At the DFT-PBE level, a neutral S vacancy (VS) in a sheet of SnSSe (36-site supercell) (remark: doubtful) shows an electron affinity of 5.24 eV. According to DFT-PBE, a (110)-oriented double perovskite TaYBa$_{2}$O$_{6}$ surface (space group Fm$\bar{3}$m) (9.0 Å thick film) has an electron affinity of 3.04 eV. At the hybrid DFT (HSE06) level, a (010)-oriented Hg$_{3}$CdZn$_{2}$Te$_{6}$ surface (space group Cm) (13.4 Å thick film) shows an electron affinity of 3.98 eV. According to MS2, a (100)-oriented Ga$_{3}$P$_{2}$As surface (space group I$\bar{4}$m2) (5.8 Å thick film) has an electron affinity of 5.02 eV. At the PBE0@PBE level, a (110) surface slab of KCl (thickness ~11 Å, Na replacing the outermost K atoms) shows an electron affinity of 1.80 eV. At the DFT-PBE level, a two-dimensional (2D) nanosheet of PtSnSe$_{4}$ (space group C2/c) (2 layers thick) shows an electron affinity of 4.54 eV. At the HSE06@PBE level, a (001)-oriented ZrSrO$_{3}$ surface (space group Pnma) (8.6 Å thick film) shows an electron affinity of 1.73 eV. At the r²SCAN+D3(BJ) level, a two-dimensional (2D) nanosheet of GaInSe$_{2}$ (space group P3m1) (4 layers thick) (remark: doubtful) shows an electron affinity of 4.99 eV. At the vdW-DF level, a (11$\bar{2}$0)-oriented Al$_{2}$NP surface (space group R3m) (8.7 Å thick film) shows an electron affinity of 4.13 eV. According to DFT-PBE, a sheet of MoS2 has an electron affinity of 4.25 eV. According to DFT (LDA), a (10$\bar{1}$0)-oriented 2H-AlP surface (16.6 Å thick film) has an electron affinity of 4.13 eV. At the DFT-PBEsol level, a (110)-oriented Na$_{3}$Cl$_{2}$Br surface (space group I4/mmm) (5.7 Å thick film) shows an electron affinity of 1.91 eV.